Simulation summary

Crystal & Case & Functional & Remark & Result \\
\hline
Mo(110) (clean surface) & reaction [C2H5O]* + HfCl4 → Cl* + [C2H5O]HfCl3 at a full inhibitor layer of ethanol (bound by EtOH → C2H5O* + ½ H2; 5.9 per nm²), less one molecule per cell,, A = 1.54 nm² per cell & r2SCAN+rVV10 & the reference layer relaxed to a lower form & Bader charge of the reacting Mo atom at the transition state -0.03 e; Bader charge of the reacting O atom at the transition state -1.19 e; Bader charge of the reacting Hf atom at the transition state 1.97 e; Bader charge of the reacting Cl atom at the transition state -0.67 e \\
amorphous SiO₂ with 4.1 OH/nm² & reaction O-H* + MoCl5 → O-MoCl4* + HCl at a full inhibitor layer of trimethoxy(phenyl)silane (bound by SiPh(OMe)3 + H* → SiC8H11O2* + CH4O; 2.1 per nm²), A = 1.45 nm² per cell & r2SCAN+rVV10 & an unconfirmed saddle; one patch of a glass that a learned potential made; the slab has a lower form & Bader charge of the reacting Mo atom at the transition state 2.22 e; Bader charge of the reacting Cl atom at the transition state -0.37 e \\
W(110) (clean surface) & reaction MoCl5 → MoCl4* + Cl* at a full inhibitor layer of 1,2-ethanedithiol (bound by ethanedithiol → C2H4* + 2 S* + H2; 2.0 per nm²), less one molecule per cell,, A = 1.48 nm² per cell & r2SCAN+rVV10 & the inhibitors move aside, over an unknown barrier & Bader charge of the reacting Mo atom at the transition state 1.00 e; Bader charge of the reacting Cl atom at the transition state -0.58 e \\